First-principles data

HCHO on the bare p(2×2)-reconstructed Si(100) surface with buckled dimers, coverage 0.85 per nm², intact | r2SCAN+rVV10 | net Bader charge on the adsorbate -1.44 e | vacuum level shift on adsorption -0.09 eV
CH3CH(CH3)C(CH3)CH3 on the (10-15) surface of ruthenium | rev-vdW-DF2 | net Bader charge on the adsorbate -0.08 e | work function change on adsorption (one adsorbate per 1.35 nm²) -0.79 eV | highest harmonic wavenumber of the adsorbate 3026 cm-1
Zr(NMe2)4 adsorbed on TiN(111), with a full layer of O in the places of the next N, and H on one O in three, coverage 0.62 per nm², intact | r2SCAN+rVV10 (remark: an idealized termination; at best metastable, as a reacted form is lower in r2SCAN+rVV10) | net Bader charge on the adsorbate 0.02 e | work function change on adsorption 0.16 eV
SiOCH(CH2N(CH3)2)(CH3) adsorbed on Ni/Si-terminated NiSi(111) precovered with 7.8 O per nm², 1.16 nm² cell | rev-vdW-DF2 (remark: the surface itself rearranges; the layer rearranges into a lower form than its reference; the search may have missed a lower arrangement of the layer) | net Bader charge on the adsorbate 0.19 e | work function change on adsorption -1.51 eV | highest harmonic wavenumber of the adsorbate 3069 cm-1
CHCHCHC(CH)CHC on the (111) surface of rhodium | rev-vdW-DF2 | net Bader charge on the adsorbate -0.73 e | work function change on adsorption (one adsorbate per 1.01 nm²) -0.96 eV | highest harmonic wavenumber of the adsorbate 3053 cm-1
VCp2 adsorbed on α-cristobalite SiO2(101) with 4.9 single silanols per nm², coverage 0.61 per nm², intact | r2SCAN+rVV10 | net Bader charge on the adsorbate 0.05 e | vacuum level shift on adsorption -0.42 eV | magnitude of the adsorbate's Hirshfeld spin moment 3.00 μB
CHCHCHCHCH adsorbed on Al/Rh-terminated RhAl(110) | rev-vdW-DF2 | net Bader charge on the adsorbate -1.73 e | work function change on adsorption (one adsorbate per 1.01 nm²) -0.60 eV | highest harmonic wavenumber of the adsorbate 3021 cm-1
trifluoroacetylacetone (enol) adsorbed on bare Cu(111), coverage 1.14 per nm², intact | r2SCAN+rVV10 | net Bader charge on the adsorbate -0.10 e | work function change on adsorption -0.62 eV
2,2,6,6-tetramethyl-3,5-heptanedione (enol) adsorbed on bare Mo(110), coverage 0.65 per nm², intact | r2SCAN+rVV10 | net Bader charge on the adsorbate -1.48 e | work function change on adsorption -1.16 eV
RuH on the Ru/Si-terminated CsCl-type RuSi(110) surface | rev-vdW-DF2 | net Bader charge on the adsorbate -0.78 e | work function change on adsorption (one adsorbate per 0.97 nm²) -0.31 eV | highest harmonic wavenumber of the adsorbate 1369 cm-1
SiH3 adsorbed on Si-terminated TaSi2(10-12) precovered with 9.2 Cl per nm², 1.53 nm² cell | rev-vdW-DF2 (remark: the surface itself rearranges; the layer rearranges into a higher form than its reference, and a lower one may exist; may include a further rebuilding of the surface; the layer is metastable) | net Bader charge on the adsorbate -0.01 e | work function change on adsorption -0.13 eV | highest harmonic wavenumber of the adsorbate 2230 cm-1
Ti(OMe)4 adsorbed on Ir(111), with a quarter layer of O in fcc hollows (2×2), coverage 0.98 per nm², intact | r2SCAN+rVV10 (remark: a bond of the surface opens) | net Bader charge on the adsorbate 0.13 e | work function change on adsorption -1.46 eV
BC(ads) on IrAl(110) with Al/Ir termination | rev-vdW-DF2 | net Bader charge on the adsorbate -1.28 e | work function change on adsorption (one adsorbate per 1.02 nm²) 0.03 eV | highest harmonic wavenumber of the adsorbate 1276 cm-1
CH2F2 on clean C54-TiSi2(001), coverage 0.64 per nm², intact | r2SCAN+rVV10 (remark: the thin slab distorts; the surface is metastable, as it has a lower form) | net Bader charge on the adsorbate -0.04 e | work function change on adsorption -0.16 eV
Al(CH3)2BrCl adsorbed on Al-terminated γ-TiAl(110) | rev-vdW-DF2 | net Bader charge on the adsorbate -0.92 e | work function change on adsorption (one adsorbate per 1.37 nm²) 0.32 eV | highest harmonic wavenumber of the adsorbate 3014 cm-1
H2O adsorbed on bare zinc-blende ZnS(110), coverage 0.82 per nm², intact | r2SCAN+rVV10 | net Bader charge on the adsorbate 0.02 e | vacuum level shift on adsorption -0.13 eV
Al(dmap)I adsorbed on Al-terminated θ-CuAl2(001), dmap: 1-dimethylamino-2-propoxide | rev-vdW-DF2 | net Bader charge on the adsorbate -0.66 e | work function change on adsorption (one adsorbate per 1.46 nm²) -0.92 eV | highest harmonic wavenumber of the adsorbate 3046 cm-1
MoO(OH)Cl2 adsorbed on the Si-terminated (10-11) surface of hexagonal MoSi2 | rev-vdW-DF2 (remark: some starts fell apart, so it may be short-lived) | net Bader charge on the adsorbate -1.88 e | work function change on adsorption (one adsorbate per 1.07 nm²) 0.10 eV | highest harmonic wavenumber of the adsorbate 3475 cm-1
HfCp(NMe2)3 adsorbed on hydroxylated monoclinic HfO2(-111), with 2.3 terminal OH and 2.3 bridging OH per nm², coverage 0.76 per nm², intact | r2SCAN+rVV10 | net Bader charge on the adsorbate 0.10 e | vacuum level shift on adsorption -1.03 eV
trifluoroacetylacetone (enol) adsorbed on β-Si3N4(0001) with 6.0 NH2 and 6.0 NH per nm², coverage 0.67 per nm², intact | r2SCAN+rVV10 (remark: at best metastable, as a reacted form is lower in r2SCAN+rVV10) | net Bader charge on the adsorbate -0.02 e | vacuum level shift on adsorption 0.23 eV
adsorbed WF6 on clean GaN(10-10), coverage 1.01 per nm², intact | r2SCAN+rVV10 (remark: partly dissociated, with a bond stretched by over 18%) | net Bader charge on the adsorbate -0.59 e | vacuum level shift on adsorption 0.93 eV
HI on the Al/Ni-terminated (110) surface of NiAl at an initial I coverage of 4.3 atoms nm⁻², 0.94 nm² cell | rev-vdW-DF2 | net Bader charge on the adsorbate -0.03 e | work function change on adsorption 0.07 eV | highest harmonic wavenumber of the adsorbate 2065 cm-1
Mo(CO)6/cubic TaN(100) adsorption system (bare surface, distorted), coverage 0.65 per nm², intact | r2SCAN+rVV10 (remark: a lower magnetic state wasn't used; the thin slab distorts; the surface is metastable, as it has a lower form) | net Bader charge on the adsorbate -2.55 e | work function change on adsorption 0.94 eV
OCH3 adsorbed on the hydroxylated α-Al2O3 (0001) surface (15.3 bridging OH nm⁻²), coverage 0.73 per nm², intact | r2SCAN+rVV10 | net Bader charge on the adsorbate -0.07 e | vacuum level shift on adsorption 0.27 eV | magnitude of the adsorbate's Hirshfeld spin moment 0.90 μB
NH3 adsorbed on fluorinated anatase TiO2(101), with 5.2 terminal F and 5.2 bridging F per nm², coverage 0.86 per nm², intact | r2SCAN+rVV10 | net Bader charge on the adsorbate 0.19 e | vacuum level shift on adsorption -0.83 eV